| Crystal | Case | Theory | Integrated spin magnetization in the atom's Voronoi volume [electrons] |
|---|---|---|---|
| 4H-SiC | Zn incorporated on the Si sublattice, 4H polytype, charge +1, spin 3/2, on the hexagonal site of Si, about C3v symmetry, nucleus: Si with 4 C at 1.87 to 1.89 Å, 1.87 Å from the atom with the most spin, mean of 6 alike | DD-PBE0 on HSE06 geometries | 0.009 |
| AlN | Si incorporated on the N sublattice, charge 0, spin 1/2, about C1 symmetry, nucleus: Si with 4 Al at 2.22 to 2.27 Å, part of the defect and with the most spin | DD-PBE0 on HSE06 geometries | 0.466 |